Simulation summary

Within PET-MAD-S 1.6+D3(BJ) (machine-learned potential), Mg4S2TeSe in Pm, #6 is found to have a bulk modulus of 50 GPa. a TiSe(10-10) slab in P6_3/mmc, #194 (11.6 Å film) was studied in DFT-PBEsol, where its mean distance to the nearest neighbour equals 2.511 Å, its distance between the film's outermost nuclei equals 10.83 Å and its shortest distance between two atoms equals 2.429 Å. Sn2ZnMgO6 in R3, #146 was studied in DFT-PBE, where its volume equals 11.8 Å³ per atom. V(Ge)^0 in Sn2CGe in R3m, #160 (28-atom cell, from the pure elements) was studied in DFT-PBEsol (remark: doubtful: it includes the strain energy of another functional's geometry), where its formation energy equals -0.07 eV. BiSbSeTe2 in C2/m, #12 was studied in hybrid DFT (HSE06), where its theoretical smallest direct gap equals 0.421 eV. V(W)^0 (next to 6 Se) in WSSe in P-6m2, #187 (24-atom cell) was studied in PBE+D3(BJ), where its theoretical gap between filled and empty levels equals 0.000 eV. Within DFT-PBE, a NiZnTe2(10-10) slab in P-3m1, #164 (3.7 Å film) is found to have a theoretical band gap of 0.00 eV. As(P) (next to 2 Mo and 4 W) in Mo2WTaP4 in Pmm2, #25 (under -0.8% of biaxial strain in the (001) plane (on the ordered crystal's own axes), 25% As) was studied in r2SCAN+rVV10, where its density of states within about 0.4 eV of the Fermi level equals 0.348 states/eV per atom. A neutral Zr vacancy in ZrO2 in P42/nmc (24-atom cell, Zr-rich) was studied in DFT (r2SCAN), where its formation energy equals 16.84 eV. Within rVV10, SnSeS in P2/m is found to have a highest zone-centre vibration of the computed cell of 281.2 cm⁻¹ and an energy of mixing from SnS2 and SnSe2 in the P-3m1 structure of 6.659 meV/atom. Within DFT (r2SCAN), IrNiPt6Si8 in Cm, #8 is found to have a volume of 14.6 Å³ per atom. Within PET-OMat-S (machine-learned potential), In2ZnTe2Se2 in Fmm2, #42 is found to have a transverse speed of sound in a polycrystal of 1.710 km/s and an elastic Debye temperature of 178.2 K.